Computed values

Formula & System & Theory & Remark & Result \\
\hline
bare bixbyite Y2O3(111) & O atom (in C5H7O2; bonded to C, and to 2 Y of the surface) of reacted acetylacetone (enol) (split into C5H7O2 (on Y) and H (on O)), coverage 0.52 per nm² & r2SCAN+rVV10 & other products may be lower & bond distance R(O–C) 1.28 Å; shortest O–Y bond length to the surface 2.52 Å; longest O–Y(surf) bond length 2.57 Å; z coordinate relative to the highest non-hydrogen atom of the slab without adsorbate 0.6 Å \\
bare Cu(111) slab & O atom (bonded to C and Si; one of 2 alike) of intact adsorbed Si(OMe)4, coverage 1.14 × 10¹⁴ cm⁻² & r2SCAN+rVV10 & - & bond distance R(O–C) 1.43 Å; bond distance R(O–Si) 1.62 Å; z coordinate relative to the highest non-hydrogen atom of the slab without adsorbate 4.3 Å \\
bare monoclinic-phase ZrO2 (-111) substrate & O atom (in CH3O; bonded to C, and to 2 Zr of the surface) of reacted SiMe3(OMe) (split into C3H9Si (on O) and CH3O (on Zr)), coverage 0.75 × 10¹⁴ cm⁻² & r2SCAN+rVV10 & other products may be lower & bond distance R(O–C) 1.41 Å; shortest O–Zr bond length to the surface 2.14 Å; longest O–Zr(surf) bond length 2.44 Å; z coordinate relative to the highest non-hydrogen atom of the slab without adsorbate 0.2 Å \\
(101) face of alpha-cristobalite SiO2 carrying 4.9 hydroxyls per square nanometre as single silanols & O atom (in C2H6OSSb; bonded to C and Sb; accepting an H bond from O) of the adsorbed product of the step O-Sb(OEt)2* + H2S → O-Sb(OEt)(SH)* + EtOH (earlier: Sb(OEt)3 binds at O-H and loses OEt as EtOH), coverage 0.61 × 10¹⁴ cm⁻² & r2SCAN+rVV10 & the product may have lower forms & bond distance R(O–C) 1.44 Å; bond distance R(O–Sb) 1.98 Å; H···acceptor distance of the hydrogen bond accepted from O 1.66 Å; z coordinate relative to the highest non-hydrogen atom of the slab without adsorbate 1.3 Å \\
(0001) surface of β-Si3N4 with NH2 and NH coverages of 6.0 and 6.0 nm⁻² & O atom (in a molecule with no bond to the surface; bonded to C and Si; accepting an H bond from N; one of 3 alike) of intact adsorbed SiPh(OMe)3, coverage 0.67 × 10¹⁴ cm⁻² & r2SCAN+rVV10 & - & bond distance R(O–C) 1.42 Å; bond distance R(O–Si) 1.63 Å; H···acceptor distance of the hydrogen bond accepted from N 2.07 Å; z coordinate relative to the highest non-hydrogen atom of the slab without adsorbate 2.5 Å \\
bare Mo(110) slab & O atom (bonded to C and Hf, and to Mo of the surface) of intact adsorbed Hf(MeCp)2Me(OMe), coverage 0.65 × 10¹⁴ cm⁻² & r2SCAN+rVV10 & partly dissociated, with a bond stretched by over 18%; at best metastable, as a reacted form is lower & bond distance R(O–C) 1.42 Å; bond distance R(O–Hf) 2.08 Å; O–Mo bond length to the surface 2.16 Å; z coordinate relative to the highest non-hydrogen atom of the slab without adsorbate 2.3 Å \\
0.25 ML O(hcp)/Ru(0001)-(2×2) & O atom (in a molecule with no bond to the surface; bonded to C and Si) of intact adsorbed SiMe3(OEt), coverage 0.99 × 10¹⁴ cm⁻² & r2SCAN+rVV10 & - & bond distance R(O–C) 1.43 Å; bond distance R(O–Si) 1.66 Å; z coordinate relative to the highest non-hydrogen atom of the slab without adsorbate 1.7 Å \\
(2×1)-reconstructed Si0.5Ge0.5(100) with each dimer atom capped by a single H & O atom (in CH3O; bonded to C, and to Si of the surface) of reacted HCHO (turned into CH3O (with H from the slab, on Si)), coverage 0.82 × 10¹⁴ cm⁻² & r2SCAN+rVV10 & one random arrangement of the alloy; other products may be lower & bond distance R(O–C) 1.42 Å; O–Si bond length to the surface 1.65 Å; z coordinate relative to the highest non-hydrogen atom of the slab without adsorbate 1.5 Å \\
bare W(110) & O atom (in C5H7O2; bonded to C, and to 2 W of the surface) of the adsorbed product of the step Cu(acac)2 → Cu(acac)* + acac*, coverage 0.88 per nm² & r2SCAN+rVV10 & the product may have lower forms & bond distance R(O–C) 1.40 Å; shortest O–W bond length to the surface 2.11 Å; longest O–W(surf) bond length 2.18 Å; z coordinate relative to the highest non-hydrogen atom of the slab without adsorbate 1.7 Å \\
hydroxylated m-HfO2(-111) with 2.3 terminal OH, 2.3 bridging OH and 2.3 H2O per nm² & O atom (in C5HF6O2; bonded to C; accepting 2 H bonds from O) of reacted hexafluoroacetylacetone (enol) (split into C5HF6O2 (on Hf) and H (on O)), coverage 0.76 × 10¹⁴ cm⁻² & r2SCAN+rVV10 & other products may be lower & bond distance R(O–C) 1.24 Å; length of the shortest hydrogen bond accepted from O (H to acceptor) 1.56 Å; z coordinate relative to the highest non-hydrogen atom of the slab without adsorbate 0.9 Å \\